Calculated properties

When the (10-10) surface of hexagonal CsMgI3 (space group P6_3/mmc, #194) (21.1 Å slab) is calculated with sX-LDA, the ionization potential is 5.91 eV.
When monoclinic Ti10BC5Si4 (space group P2/m, #10) is calculated with rMS-RPBEl (remark: doubtful: it includes the strain energy of another functional's geometry), the E_form is -0.80 eV atom⁻¹.
When a phosphorus-on-bismuth substitution in tetragonal InBi (space group P4/nmm, #129) (doped with 6.25% phosphorus) is calculated with HSE06, the density of states within about 0.4 eV of the Fermi energy is 0.252 states/eV per atom.
When Ta6NbCo6 (space group R-3m) is calculated with HSEsol, the calculated band-gap energy is 0.00 eV.